First-principles data

compound & space group & system & method & remark & result \\
\hline
4H-SiC & P63mc & Ru on Si's site, 4H polytype, charge -1, spin 1/2, on the hexagonal site of Si, about Cs symmetry, nucleus: Si with 4 C at 1.87 to 1.90 Å, 3.09 Å from the atom with the most spin, mean of 2 alike & DFT-HSE06 & the isotropic part lacks core polarization & smallest-magnitude principal value of the ²⁹Si hyperfine tensor -10.0 MHz; ²⁹Si A-tensor principal component of second-largest magnitude -10.6 MHz; largest-magnitude principal value of the ²⁹Si hyperfine tensor -12.4 MHz \\
interstitial H in amorphous In-Mg oxide (In:Mg = 5:1) & - & 145-atom sample no. 6, Fermi level at the conduction band minimum, against ½H2 & HISS & a learned potential made the glass; the activation energy is too high, to judge by measurements on In-Ga-Zn oxides & combined formation (lowest) and long-range migration energy, E$_f$ + E$_b$, in the +1 charge state 0.17 eV \\
MgZn7Se8 & F-43m & interstitial W, an ordered alloy & DFT-HSE06 & a lower state may be missing; this method missed its lab check on levels & E$_{ZPL}$ (electron capture, initial charge +3) 1.60 eV; structural relaxation energy after a defect of charge +3 captures an electron 0.29 eV; mean phonon energy ħω for electron capture at q = +3 22 meV; Huang–Rhys factor S (lower bound, electron capture, q = +3) 13.3; classical barrier for nonradiative electron capture in the +3 charge state 1.45 eV; vertical emission energy for radiative electron capture by the +3 state 1.31 eV \\
ScAl$_7$N$_8$ & Cm, No. 8 & Ir$_{\mathrm{Sc}}$, chemically ordered alloy, elemental reservoirs (Δμ$_i$ = 0 for all species) & DFT-HSE06 & a hybrid suits this metal reservoir poorly; not checked against measurements & defect formation energy at the valence band maximum (q = -2) 15.01 eV; defect formation energy at the valence band maximum (q = -3) 20.12 eV; defect formation energy at the valence band maximum (q = -4) 25.41 eV \\
GaN & - & Os$_{\mathrm{Ga}}$, charge +3, spin 1, about C3v symmetry, nucleus: Ga with 4 N at 1.91 to 2.09 Å, 3.24 Å from the atom with the most spin, mean of 3 alike & DFT-HSE06 & the isotropic part lacks core polarization & smallest-magnitude principal value of the ⁶⁹Ga hyperfine tensor 15.8 MHz; ⁶⁹Ga A-tensor eigenvalue of intermediate magnitude 15.9 MHz; gallium-69 hyperfine parameter along the principal axis of strongest coupling 27.9 MHz \\
hydroxyl-terminated monoclinic HfO$_2$ ($\bar{1}$11) (terminal OH: 2.3 nm⁻², bridging OH: 2.3 nm⁻², H$_2$O: 2.3 nm⁻²) & - & N atom (bonded to 2 C and Hf; N-C 1.45 Å, N-Hf 2.07 Å; one of 2 alike) of intact adsorbed Hf(NMe2)4, adsorption density 0.76 nm⁻² & r2SCAN+rVV10 & at best metastable, as a reacted form is lower; a bond of the surface opens & height above the topmost non-hydrogen atom of the adsorbate-free surface 3.3 angstrom \\
VSi$_2$ & P6$_2$22, No. 180 & diffusion of interstitial F, at the highest-energy saddle point for 3D diffusion, F coordinated by 2 Si and 1 V & DFT-r2SCAN & - & F Bader charge -1.00 e; V$_{Bader}$(F) 8.3 Å3 \\
a-In-Ga-Zn-O (In:Ga:Zn = 3:1:1) containing an H_i defect & - & N = 168 atoms, sample 8 & HSE06 + transition-state theory with r2SCAN prefactors & a learned potential made the glass; the activation energy is too high, to judge by measurements & log₁₀ D$_q$ (cm² s⁻¹), q = +1, at 100 °C -19.8; log₁₀ D$_q$ (cm² s⁻¹), q = +1, at 200 °C -15.7; log₁₀ D$_q$ (cm² s⁻¹), q = +1, at 300 °C -13.0; log₁₀ D$_q$ (cm² s⁻¹), q = +1, at 400 °C -11.1 \\
amorphous InGaZnO4 of low density (5.53 g/cm³) & - & H that isn't a hydroxyl's at an O vacancy holding one H (charge 0; with one electron trapped on metals) & HSE06 on r2SCAN geometries & not checked against measurements; a learned potential made the glass; such forms are almost never the stable ones; most sites may ionize in a larger cell; some sites aren't minima in HSE06 & average isotropic ¹H HFCC for 26 sites 60 MHz; minimum isotropic ¹H hyperfine coupling constant over 26 sites 4.0 MHz; max. a$_{iso}$(¹H) over 26 sites 199 MHz; SD (1σ) of ¹H a$_{iso}$ over 26 sites 56 MHz \\
clean wz-ZnO(10$\bar{1}$0) surface & - & ordered monolayer of the carboxylic acid C7HF5O2 (R-COOH → RCOO* + H*, R = pentafluorophenyl, H* on a surface anion), grafting density 3.98 molecules/nm², 2 per simulation cell & BEEF-vdW on rev-vdW-DF2 geometries & this kind of calculation missed its lab check; such changes were mostly too negative & vacuum level shift ΔE$_{vac}$ on coating, excluding band bending 0.91 eV \\
AlN & - & S$_{\mathrm{N}}$-Hf$_{\mathrm{Al}}$, charge +1, spin 1/2, about Cs symmetry, nucleus: Al with 3 N at 1.85 to 1.86 Å and 1 S at 2.21 Å, 3.75 Å from the atom with the most spin, mean of 2 alike & r2SCAN on HSE06 geometries & - & ²⁷Al quadrupolar coupling constant 11.8 MHz; site spin magnetisation (Voronoi-cell integration) 0.009 electrons \\
AlAs & - & V$_{\mathrm{As}}$-Be$_{\mathrm{Al}}$, lowest-energy configuration for each charge state & DFT-HSE06 & not checked against measurements & change in defect formation energy at -1.5% volumetric strain under hydrostatic deformation, charge state -1, Fermi level at the VBM -194 meV; change in defect formation energy at +1.5% volumetric strain under hydrostatic deformation, charge state -1, Fermi level at the VBM 173 meV; change in defect formation energy at +2% biaxial strain in the (001) plane, most favorable orientation, charge state -1, Fermi level at the VBM 7 meV; change in defect formation energy at +1% strain under uniaxial stress along [110] for charge state -1, most favorable orientation, Fermi level at the VBM -17 meV \\